Simulation summary

Calculations on Ba3IrO6 in C2/m ((010)-plane biaxial strain: +1.2%) with PBEsol (remark: doubtful: two programs disagree under PBEsol) yield a highest spin moment of any atom of 1.513 μ_B and a ΔE vs. the undeformed cell of 1.954 meV per atom. With PBEsol+SOC, we obtain for Sn2Ge2SeTe3 in Cm (+3% shear deformation between [010] and [001]) (remark: doubtful: the gap is so narrow that the bands may be crossed or inverted) a calculated band gap of 0.13 eV.